Computed values

Crystal  Symmetry  Case  Method  Mean radial displacement of the defect's first coordination shell (positive outward) [Å]  Maximum change in position of a host atom [Å]
rhombohedral Co1 Fe3 Ta2  R-3m, No. 166  neutral antisite tantalum on the iron sublattice (TaFe), 24-site supercell  DFT-r2SCAN  0.062  0.065